C3Si2Ti [I-4m2], +2% biaxial strain parallel to (001), zero out-of-plane strain; PBE (remark: without LO-TO splitting); maximum zone-center phonon frequency (no LO-TO splitting) 771 1/cm
ClHNa2 [R-3m]; PBEsol+D3(BJ); static dielectric constant 7
CCrNb [P3m1]; SevenNet-l3i5 (machine-learned potential); V/N 12 Å^3/atom
Ni3RuSi8 [Cmmm]; GFN1-xTB (tight binding); V/N 15 Å^3/atom
CeO3Sr [P3m1], (0001) biaxial strain, ε = -3%; PBEsol+U; energy relative to the unstrained structure 22.81 meV/atom; average in-plane stress (σ_xx + σ_yy)/2 (tensile > 0) -8.416 GPa
BaFe2I2P2 [Immm]; MACE-MPA-0 (machine-learned potential) (remark: doubtful: it relaxed to a cell whose proportions differ from the given one's by over 8%); V/N 30 Å^3/atom
Co3Ge2PtSi2 [Pm], at p = 12 GPa; PBEsol; V/N 12 Å^3/atom
Al2FeLa3O9 [Cmmm]; PBEsol; longest Fe bond length in the first coordination shell 1.911 Å
Al2NiRu [P4mm], +1.5% [001] uniaxial strain; LDA; calculated energy band gap 0.0 eV
CdO6Sn2Zn [R3], ordered, space group R3, 100% unlike pairs; r2SCAN+rVV10; V/N 12 Å^3/atom
Al4AsSb3 [Amm2]; SCAN; calculated direct band gap 0.767 eV
In2O [Pn-3m]; revPBE; min. optical phonon freq. at Γ (imag. as negative) -84.70 1/cm
HfTiO4 [I-4m2]; GLLB-SC; calculated energy band gap 4.3 eV [expt.: HfTiO4 (orthorhombic, Pbcn): optical gap 3.42 eV (film, annealed, indirect allowed transition, XPS Hf:Ti 0.38:0.62, optical absorption)]
Ge2SSe [Pmn2_1], (010) biaxial strain, ε = +2.4%; rev-vdW-DF2; lattice parameter a 3.878 Å; b-axis length 10.69 Å; unit-cell edge length c 4.459 Å; theoretical density 4.603 g/cm^3; mean distance to the closest neighbouring atom 2.514 Å; shortest Se–neighbor distance in the first coordination shell 2.589 Å
InGaSe2 [I222], +2% biaxial strain in the (001) plane, other dimensions held; HSE06@PBE; calculated energy band gap 0.7 eV
AlAs2B [R3m], +3% [0001] uniaxial strain; GW (G0W0 from PBEsol); calculated energy band gap 0.7 eV